First-principles data

According to HSE06, a (010)-oriented surface of In2AlSb3 (Cm, no. 8) (thickness t = 5.8 Å) has a DOS within ~0.2 eV of EF of 0.280 states/eV per atom.
At the vdW-DF-cx level, CrMn2Ga (Fm-3m) (remark: doubtful) shows a DOS within ~0.4 eV of EF of 0.947 states/eV per atom, a spin polarisation in the vicinity of the Fermi level of -53.73 % and a largest local magnetic moment (spin contribution) of 0.896 μB.
According to HSE06, Al2GeS (I-42d, no. 122) has a conduction-band effective mass of 0.32 m_0.
At the r2SCAN+D3(BJ) level, a (101)-oriented surface of CsCuF3 (P4/mbm, no. 127) (thickness t = 11.7 Å) shows a calculated band gap of 0.99 eV.
At the WC level, Pd substituting for Ni in Mn4NiAuN2 (P-6m2) (1 in 4) shows a DOS within ~0.4 eV of EF of 0.643 states/eV per atom, a spin polarisation in the vicinity of the Fermi level of -26.05 %, a net spin magnetic moment per cell of 46.56 μB and a largest local magnetic moment (spin contribution) of 3.029 μB.
According to r²SCAN, the (101) surface of TaPd5Al4 (P4/mmm) (5.8 Å film) has a DOS within ~0.2 eV of EF of 0.513 states/eV per atom.
According to HSE06, SrMgIn2Al (I-4m2) has a DOS within ~0.4 eV of EF of 0.220 states/eV per atom.
At the HSE06 level, the (010) surface of InGaS2Se (Cm) (5.7 Å film) shows an ionization potential of 6.60 eV.
According to PBEsol, a (100)-oriented surface of Ca2ZnNAs (P2_1/m, no. 11) (thickness t = 12.7 Å) has an ionization potential of 2.33 eV.
At the HSE06 level, CaRhFeAs2 (F222, no. 22) shows a calculated band gap of 0.00 eV.
According to PBEsol, a (110)-oriented surface of CrZn4 (I4/m, no. 87) (thickness t = 8.4 Å) has a net magnetic moment μ of 0.65 μ_B/atom.
At the evGW@r2SCAN level, Rb3NbSe3Te (R3m, no. 160) shows a calculated maximum bandgap in the neighbourhood of the Fermi energy of 3.909 eV and a calculated energy of the lowest unoccupied state relative to the highest occupied state of 3.909 eV.
At the PBEsol level, a neutral interstitial C atom in WPd4 (R-3m, no. 166) (35-atom cell, μi = μi(pure element)) shows an E_f of 1.00 eV.
At the HISS level, PdNi2Sn4 (R-3m) shows a calculated band gap of 0.00 eV.
According to PET-OMat-S (machine-learned potential), a (110)-oriented surface of Hf2ZrCo3 (P4/mmm, no. 123) (thickness t = 8.8 Å) has a surface energy per unit area of 1.48 J/m^2.
According to LDA, Ge-site Ta in Ga2GeO5 (Pnnm, no. 58) (on 1 of 4 sublattice sites) (remark: doubtful: it includes the strain energy of another functional's geometry) has a substitution energy of -1.89 eV.